Calculated properties

With HSE06 + SOC, we obtain for conduction electrons in thallium acetylacetonate (C5H7O2Tl) (No. 45) a Seebeck coefficient at 900 K (doping 1e+18 per cm³) of -722 μV/K, a Seebeck coefficient at 900 K (doping 1e+19 per cm³) of -524 μV/K, a Seebeck coefficient at 900 K (doping 1e+20 per cm³) of -327 μV/K and a Seebeck coefficient at 900 K (doping 1e+21 per cm³) of -140 μV/K. With r2SCAN + SOC, we obtain for electrons in Mg2Si (Fm-3m) (remark: The undoped crystal's own electrons and holes change the coefficient by 10 μV/K or more up to 10¹⁹ per cm³ at 600 K and up to 10¹⁹ at 900 K, and the second set's often at heavier doping and lower temperature too. Those values hang on the gap, and on giving electrons and holes the same relaxation time. r2SCAN usually makes a gap too narrow. HSE06 gives these bands a gap of 0.55 eV) a Seebeck coefficient at 900 K (doping 1e+18 per cm³) of -44 μV/K, a Seebeck coefficient at 900 K (doping 1e+19 per cm³) of -190 μV/K, a Seebeck coefficient at 900 K (doping 1e+20 per cm³) of -236 μV/K and a Seebeck coefficient at 900 K (doping 1e+21 per cm³) of -112 μV/K. Calculations on mobile holes (h⁺) in Ag2BeGeS4 (No. 82) with r2SCAN + SOC yield a Seebeck coefficient at 900 K (doping 1e+18 per cm³) of 819 μV/K, a Seebeck coefficient at 900 K (doping 1e+19 per cm³) of 620 μV/K, a Seebeck coefficient at 900 K (doping 1e+20 per cm³) of 422 μV/K and a Seebeck coefficient at 900 K (doping 1e+21 per cm³) of 222 μV/K. With r2SCAN + SOC, we obtain for conduction electrons in AsBaLi (No. 187) (remark: The undoped crystal's own electrons and holes change the coefficient by 10 μV/K or more up to 10¹⁸ per cm³ at 900 K, and the second set's often at heavier doping and lower temperature too. Those values hang on the gap, and on giving electrons and holes the same relaxation time. r2SCAN usually makes a gap too narrow. HSE06 gives these bands a gap of 1.20 eV) a Seebeck coefficient at 900 K (doping 1e+18 per cm³) of -594 μV/K, a Seebeck coefficient at 900 K (doping 1e+19 per cm³) of -444 μV/K, a Seebeck coefficient at 900 K (doping 1e+20 per cm³) of -281 μV/K and a Seebeck coefficient at 900 K (doping 1e+21 per cm³) of -184 μV/K. With r2SCAN + SOC, we obtain for holes in AgAlTeS (Cc) a Seebeck coefficient at 900 K (doping 1e+18 per cm³) of 752 μV/K, a Seebeck coefficient at 900 K (doping 1e+19 per cm³) of 554 μV/K, a Seebeck coefficient at 900 K (doping 1e+20 per cm³) of 358 μV/K and a Seebeck coefficient at 900 K (doping 1e+21 per cm³) of 172 μV/K. With HSE06 + SOC, we obtain for conduction electrons in C2H5KN3O4PS (No. 2) a Seebeck coefficient at 900 K (doping 1e+18 per cm³) of -741 μV/K, a Seebeck coefficient at 900 K (doping 1e+19 per cm³) of -543 μV/K, a Seebeck coefficient at 900 K (doping 1e+20 per cm³) of -344 μV/K and a Seebeck coefficient at 900 K (doping 1e+21 per cm³) of -135 μV/K. With HSE06 + SOC, we obtain for conduction electrons in B5Ba2LiO10 (No. 11) a Seebeck coefficient at 900 K (doping 1e+18 per cm³) of -626 μV/K, a Seebeck coefficient at 900 K (doping 1e+19 per cm³) of -428 μV/K, a Seebeck coefficient at 900 K (doping 1e+20 per cm³) of -240 μV/K and a Seebeck coefficient at 900 K (doping 1e+21 per cm³) of -97 μV/K. With HSE06 + SOC, we obtain for holes in Sr2AlSbO6 (Fm-3m) a Seebeck coefficient at 900 K (doping 1e+18 per cm³) of 827 μV/K, a Seebeck coefficient at 900 K (doping 1e+19 per cm³) of 628 μV/K, a Seebeck coefficient at 900 K (doping 1e+20 per cm³) of 430 μV/K and a Seebeck coefficient at 900 K (doping 1e+21 per cm³) of 234 μV/K. With HSE06 + SOC, we obtain for holes in AgZn2GaO4 (I-42m) a Seebeck coefficient at 900 K (doping 1e+18 per cm³) of 849 μV/K, a Seebeck coefficient at 900 K (doping 1e+19 per cm³) of 653 μV/K, a Seebeck coefficient at 900 K (doping 1e+20 per cm³) of 454 μV/K and a Seebeck coefficient at 900 K (doping 1e+21 per cm³) of 256 μV/K. With r2SCAN + SOC, we obtain for holes in LaInO3 (Imma) a Seebeck coefficient at 900 K (doping 1e+18 per cm³) of 794 μV/K, a Seebeck coefficient at 900 K (doping 1e+19 per cm³) of 596 μV/K, a Seebeck coefficient at 900 K (doping 1e+20 per cm³) of 399 μV/K and a Seebeck coefficient at 900 K (doping 1e+21 per cm³) of 213 μV/K. With HSE06 + SOC, we obtain for conduction electrons in S4SiSn2 (No. 14) a Seebeck coefficient at 900 K (doping 1e+18 per cm³) of -702 μV/K, a Seebeck coefficient at 900 K (doping 1e+19 per cm³) of -503 μV/K, a Seebeck coefficient at 900 K (doping 1e+20 per cm³) of -306 μV/K and a Seebeck coefficient at 900 K (doping 1e+21 per cm³) of -115 μV/K. Calculations on electrons in C8HCsN4O2 (P-1) with r2SCAN + SOC (remark: The electrons are so heavy that they may hop rather than move in bands, which the calculation assumes) yield a Seebeck coefficient at 900 K (doping 1e+18 per cm³) of -779 μV/K, a Seebeck coefficient at 900 K (doping 1e+19 per cm³) of -588 μV/K, a Seebeck coefficient at 900 K (doping 1e+20 per cm³) of -390 μV/K and a Seebeck coefficient at 900 K (doping 1e+21 per cm³) of -187 μV/K.